Simulation summary

With r2SCAN meta-GGA, we obtain for Ti6ZnSb (Pm-3, cubic) (remark: the magnetic order is undecided) a largest atomic magnetic moment of 0.73 Bohr magnetons, a saturation magnetisation μ_0M_s of 0.10 T, an absolute spin polarisation at the Fermi level of 9 % and an energetic preference for ferromagnetism over the lowest-lying alternative ordering of -8 meV per magnetic atom.
Calculations on Y6In2O (Fm-3m, cubic) with r2SCAN meta-GGA (remark: the magnetic order is undecided) yield a largest atomic magnetic moment of 0.18 Bohr magnetons, a saturation magnetisation μ_0M_s of 0.18 T, an absolute spin polarisation at the Fermi level of 62 % and an energetic preference for ferromagnetism over the lowest-lying alternative ordering of 1 meV per magnetic atom.
With r²SCAN0, we obtain for SrCrZr7O16 (P1, triclinic) (remark: the magnetic order is undecided) a largest atomic magnetic moment of 3.09 Bohr magnetons, a saturation magnetisation μ_0M_s of 0.15 T and an energetic preference for ferromagnetism over the lowest-lying alternative ordering of 0.0 meV per magnetic atom.
With r2SCAN meta-GGA, we obtain for V16PSe15 (Cm, monoclinic) a largest atomic magnetic moment of 2.37 Bohr magnetons, a saturation magnetisation μ_0M_s of 0.00 T and an energetic preference for ferromagnetism over the lowest-lying alternative ordering of -212 meV per magnetic atom.